First-principles data

- InAs(110) surface without adsorbates, reaction NH3(g) → NH2* + H* (dissociative adsorption; NH2 goes to the In atom and H to the As atom) at two bonded surface atoms (bare In and bare As), 1.57 nm² cell: r2SCAN+rVV10 bond distance of the new N-In bond in the product state 2.05 angstrom, bond distance of the new H-As bond in the product state 1.54 angstrom